crystal	space group	system	method	remark	isotropic ²⁷Al hyperfine coupling a [MHz]	axial ²⁷Al hyperfine coupling b (A∥ = a + 2b) [MHz]
wurtzite AlN	P63mc	B on Al's site next to Li on Al's site, charge -1, spin 1/2, about C1 symmetry, nucleus: Al with 4 N at 1.88 to 1.93 Å, 4.31 Å from the atom with the most spin	PBEsol on HSE06 geometries	the isotropic part lacks core polarization	6.61	3.29
alpha-Al2O3	-	vacancy-Hf pair (V_O–Hf_Al), charge -2, spin 1/2, about C1 symmetry, nucleus: Al with 6 O at 1.79 to 2.00 Å, 3.0 Å from the atom with the most spin	PBEsol on HSE06 geometries	the isotropic part lacks core polarization	30.6	0.91
hafnon (HfSiO4)	-	vacancy-Al pair (V_O–Al_Si), charge 0, spin 1/2, about Cs symmetry, nucleus: Al with 3 O at 1.72 Å, part of the defect and with the most spin	PBEsol on HSE06 geometries	the isotropic part lacks core polarization	316	25.2
sinoite (Si2N2O)	-	P-Al pair (P_Si–Al_Si), charge -1, spin 1/2, about C1 symmetry, nucleus: Al with 1 O at 1.78 Å and 3 N at 1.82 to 1.84 Å, part of the defect, 2.9 Å from the atom with the most spin	PBEsol on HSE06 geometries	this charge is never the stable one; the isotropic part lacks core polarization	-7.75	0.45